Ba₃Fe₂RhO₉ in P6₃mc by r2SCANh → magnetic moment 0.0 μ_B/atom
Tl₃B₃S₁₀ in P-1 by DFT-r2SCAN → ε_elec from r2SCAN 5.77
Zn₂VO(PO₄)₂ in I4cm by DFT-HSE06 → mean altermagnetic spin-splitting energy calculated with the HSE06 hybrid functional 0.000 eV
KZn₄SbAs₂ in P4/mmm by DFT-r2SCAN → magnetic moment 0.0 μ_B/atom